Q: What does r2SCAN meta-GGA give for a (100) slab of Cd2Pt3 (P4/m, #83)?
A: The surface energy is 1.33 J/m^2.

Q: What does r2SCAN+rVV10 give for the (20-1) surface of Rh3Te4 (C2/m)?
A: The surface energy is 0.52 J/m^2.

Task: estimate the r2SCAN meta-GGA result for a (10-10) slab of sudburyite (palladium antimonide).
Answer: surface energy 0.74 J/m^2

Q: What does r2SCAN meta-GGA give for a (110) slab of orthorhombic CoLa2O4?
A: The surface energy is 1.01 J/m^2.